When Ga2Al5P4Sb3 in R3m is calculated with DFT-HSE06, the theoretical band gap is 0.57 eV.
When Cs2GeCl5I in I4mm (+0.75% biaxial strain in the (110) plane) is calculated with HISS, the theoretical direct gap Eg,dir is 2.590 eV.
We ran PET-MAD-S 1.6 (machine-learned potential) on AgCuZnSiSe4 in I-4 (remark: without LO-TO splitting) and found that its maximum zone-center phonon frequency (no LO-TO splitting) is 391 1/cm.
When TaWPd2 in P4mm is calculated with vdW-DF3-opt1, the theoretical band gap is 0.00 eV.
We ran DFT-PBEsol on CdHg2TeSSe in P2_1 and found that its a-axis length is 7.522 Å, its unit cell dimension b is 7.123 Å, its cell parameter along the c axis is 7.527 Å, its crystal density is 7.147 g/cc, its average nearest-neighbor distance is 2.599 Å and its ∠(a, c) of the conventional cell is 119.9 degrees.
We ran DFT-HSE06 on TiGeSi2O8 in Immm (-0.8% biaxial strain in the (001) plane) and found that its theoretical band gap is 3.53 eV.
We ran DFT-r2SCAN on Nb3Au in Pm-3n (-0.5% biaxial strain in the (110) plane) and found that its lowest optical-branch frequency at the BZ center (negative for an imaginary mode) is 78.43 1/cm.
We ran PET-OMat-S (machine-learned potential) on Sn3SSe2 in C2/m and found that its lowest optical-branch frequency at the BZ center (negative for an imaginary mode) is -51.16 1/cm.